First-principles data

PET-OMat-S (machine-learned potential) gives Sn2Ge2SSeTe2 (R3m) a wavenumber of the lowest-lying optical phonon at the Brillouin zone centre (negative if imaginary) of 35.74 1/cm.